{"compound": "BeNaKGeCl6", "space_group": "R3", "method": "r2SCAN meta-GGA", "B_0 [GPa]": 15}